Simulation summary

formula; symmetry; system; theory; remark; result
rhombohedral RbLi2InCl6; R-3, No. 148; neutral native indium interstitial (In_{i}), 30-atom host supercell, chemical potentials taken from the elemental phases; r2SCAN; -; defect formation enthalpy ΔHf 1.44 eV
rhombohedral CsTlO2; R-3m, No. 166; -; PBEsol; -; "stiffness matrix element C33 135.4 GPa; stiffness matrix element C44 24.53 GPa; Voigt-Reuss-Hill Poisson ratio ν_VRH 0.352; longitudinal wave speed cL in a polycrystal 3.651 km/s; transverse sound velocity vt of the polycrystalline aggregate 1.745 km/s; θD from elastic constants 222.9 K"
Sm2O2S; P-3m1; -; PBEsol; -; net spin moment 2.00 μ_B/atom
Pb3Sn2S2Se3; R3m; (11-20) surface, 8.4 Å film; PBEsol; doubtful: the cells may differ in a second way, such as a distortion that only some of them made, so their differences needn't come from the stated change; surface energy per unit area 0.32 J/m2
TaNb3O10; P1; neutral Nb vacancy (site 2 of 3), 28-atom cell, from the pure elements; HSE06; -; defect formation enthalpy ΔHf 13.47 eV
monoclinic GeSi2C3; Cm, No. 8; antimony substituting for silicon (Sb_{Si}) (3-fold site), 1-in-12 replacement; PBEsol; -; calculated energy separation between the highest filled and lowest empty states 0.000 eV
Sr2LaIr6Si6; Fmmm; -; r2SCAN; -; "density 10.21 g/cm³; mean nearest-neighbour distance 2.569 angstrom; length of lattice vector a 5.845 angstrom; b 10.38 angstrom; c-axis lattice parameter 17.54 angstrom; average bond length from Sr to its 16 closest atoms 3.273 angstrom"
tetragonal Zr2AgAl; P4/mmm, No. 123; thallium substituting for aluminum (Tl_{Al}), 1-in-8 replacement; vdW-DF-cx; -; average DOS within approximately ±0.4 eV of the Fermi level 0.775 states/eV per atom